Calculated properties

monoclinic ZrSeS₄ in P2/m
functional: HSE06+D3
V/N: 22 A^3/atom

monoclinic C₄H₄Cl₂HgN₂ in C2/c
functional: HSE06+D3(BJ)
V/N: 13 A^3/atom

tetragonal K₂GeBr₆ in I4/m
functional: MS-B86bl
V/N: 36 A^3/atom

rhombohedral Ba₂BiBr in R-3m, (0001) plane strained biaxially by -3%
functional: HSE06
V/N: 43 A^3/atom